First-principles data

MACE-MPA-0 (machine-learned potential) run on O6 Pb1 Sr1 Ti1 Zr1 (Pmm2) (remark: doubtful: the cell and its end members may not have kept one structure) finished: energy of mixing ΔE_mix (reference states: Pb2ZrTiO6 and Sr2ZrTiO6, both in space group P4mm) = -2.175 meV/atom